Within r²SCAN, Li2CaMgBr4Cl2 in P1 (remark: without LO-TO splitting) is found to have a highest-frequency Γ mode without LO–TO splitting of 293 1/cm. Within PBEsol+DMFT, Pd2CuZn in P-1, triclinic is found to have a max. long-lived d moment (PM state) of 0.012 μ_B, a largest instantaneous d-shell magnetic moment of 0.568 μ_B and a quasiparticle mass renormalisation of 1.016. Within HSE06, FeRhCu4 in Amm2, orthorhombic is found to have a magnetic moment of 0.6 Bohr magnetons per atom. Al3PSb2 in I-4m2, tetragonal (under 1.5 GPa pressure) was studied in r²SCAN (remark: without LO-TO splitting), where its highest-frequency Γ mode without LO–TO splitting equals 397 1/cm.